Computed values

At the PBEsol+SOC level, GdCd3 (P63/mmc) shows a net magnetization of 1.80 μB per atom.